DFT results

We ran HSE06 ΔSCF on a Si atom (bonded to 4 O at 1.57 to 1.82 Å; 2.7 Å from the defect's centre; 5.3 Å into the amorphous SiO2 from the interface) at an O vacancy (charge +2; 4.3 Å into the amorphous SiO2 from the interface) in a stack of SiO2 on (1-100)-oriented GaN (remark: atoms' shifts narrowly missed their lab check; one small model of the interface; the frozen core made Si's shifts 12% too large in test molecules; not converged with the cell's size) and found that its Si 2p core-level shift relative to the same atom in the defect-free structure is 2.35 eV. We ran r²SCAN ΔSCF on HSE06 geometries on a Si atom (bonded to 1 O at 1.64 Å, 1 Cl at 2.04 Å and 2 Si at 2.36 to 2.37 Å; bonded to the added Cl; 0.5 Å into the Si from the Si/SiO2 interface at the channel's lower face) at a Si dangling bond (backed by two Si and one O) with added Cl (charge 0; 0.4 Å into the amorphous SiO2 from the Si/SiO2 interface at the channel's lower face) in a stack of Si(001)/SiO2/HfO2 structure with lanthanum incorporated in the gate dielectric (remark: atoms' shifts narrowly missed their lab check; one small model of the interface; the frozen core made Si's shifts 12% too large in test molecules) and found that its Si 2p core-level shift relative to the mean binding energy inside defect-free Si is 1.81 eV. We ran HSE06 ΔSCF on r²SCAN geometries on Os_Si in 4H-SiC [P63mc] (4H polytype, charge 0, on the Si site with 4 C at 1.89 to 1.90 Å, atom: Si with 4 C at 1.86 to 1.89 Å, 3.1 Å from the defect) (remark: such values missed their lab check; the frozen core may make Si's shifts 10 to 20% too large) and found that its Si 2p XPS chemical shift vs. the equivalent site in the defect-free crystal is -0.12 eV and its Si 2p XPS chemical shift vs. the mean of all silicon sites in the defect-free crystal is -0.14 eV. We ran PBEsol ΔSCF on r²SCAN geometries on Bi_Hf in Hf1 O4 Si1 [I41/amd] (charge -1, atom: Si with 4 O at 1.61 to 1.63 Å, 3.0 Å from the defect) (remark: such values missed their lab check; the frozen core may make Si's shifts 10 to 20% too large) and found that its Si 2p core-level shift (CLS) referenced to the ideal bulk crystal is -0.48 eV. When a Si atom (bonded to 1 N at 1.84 Å, 2 Si at 2.38 to 2.49 Å and 1 Ge at 2.53 Å; bonded to the added N; 1.8 Å into the Si0.75Ge0.25 from the Si0.75Ge0.25/SiO2 interface at the channel's upper face) at N on Si's site with added H (charge 0; 3.2 Å into the Si0.75Ge0.25 from the Si0.75Ge0.25/SiO2 interface at the channel's upper face) in a stack of HfO2/SiO2 gate stack on Si0.75Ge0.25(001) biaxially strained to Si is calculated with r²SCAN ΔSCF on HSE06 geometries (remark: atoms' shifts narrowly missed their lab check; one small model of the interface; the alloy is an ordered stand-in; the frozen core made Si's shifts 12% too large in test molecules), the Si 2p core-level shift relative to the same atom in the defect-free structure is 1.02 eV.